DFT results

At the SOGGA level, ZrCo$_{2}$BSi in I4mm shows a N(E) within ~0.4 eV of E$_{F}$ of 0.539 states/eV per atom.

At the DFT (LDA) level, a neutral Hf vacancy (site 4 of 4) in Hf4NbCN4 in R3m (30-atom cell) shows a N(E) within ~0.4 eV of E$_{F}$ of 0.270 states/eV per atom.

At the DFT (r2SCAN) level, a Ni-on-Co substitution in Co$_{2}$AlSi$_{2}$ in P$\bar{3}$m1 (substitution level 1/18) shows a N(E) within ~0.4 eV of E$_{F}$ of 0.292 states/eV per atom.

At the DFT (PBEsol) level, a Pb-on-In substitution (site 1 of 3) in Sr$_{2}$In$_{3}$ in C2/m (substitution level 1/18) shows a N(E) within ~0.4 eV of E$_{F}$ of 0.723 states/eV per atom.